Simulation summary

H-passivated Si(111), reaction Si3H8(g) + H* → SiH3* + Si2H6(g) (exchange with a surface group; the molecule's Si atom gives one of its own H atoms to the leaving group, and takes the surface's) at a surface Si atom, periodic surface cell, 1.15 nm² by transition-state theory on ωB97M-V//r2SCAN+rVV10 (remark: not checked against measurements; a higher saddle may lie on the way) -> log10 of the rate of crossing the barrier in s⁻¹ (from the gas at 1 Torr, per free site, 400 °C) -9.1, log10 of the rate of crossing the barrier in s⁻¹ (from the gas at 1 Torr, per free site, 600 °C) -6.6, log10 of the rate of crossing the barrier in s⁻¹ (from the gas at 1 Torr, per free site, 800 °C) -5.0, log10 of the rate of crossing the barrier in s⁻¹ (from the gas at 1 Torr, per free site, 1000 °C) -3.8, log10 of the rate constant of crossing the barrier in s⁻¹ (from the adsorbed state, 400 °C) -0.6, log10 of the rate constant of crossing the barrier in s⁻¹ (from the adsorbed state, 600 °C) 2.4
α-cristobalite SiO2(101) with an F coverage of 4.9 nm⁻², ligand transfer F* + HCl → Cl* + HF, which hands Cl to a top Si atom (originally bonded to 3 O and 1 F), 1.63 nm^2 surface supercell by transition-state theory on HSE06-D3(BJ)//r2SCAN+rVV10 (remark: r2SCAN+rVV10 missed its lab check on barriers) -> log10 of the rate of crossing the barrier in s⁻¹ (from the gas at 1 Torr, per free site, 150 °C) -16.6, log10 of the rate of crossing the barrier in s⁻¹ (from the gas at 1 Torr, per free site, 250 °C) -12.9, log10 of the rate of crossing the barrier in s⁻¹ (from the gas at 1 Torr, per free site, 350 °C) -10.4, log10 of the rate constant of crossing the barrier in s⁻¹ (from the adsorbed state, 150 °C) -10.2, log10 of the rate constant of crossing the barrier in s⁻¹ (from the adsorbed state, 250 °C) -6.2, log10 of the rate constant of crossing the barrier in s⁻¹ (from the adsorbed state, 350 °C) -3.4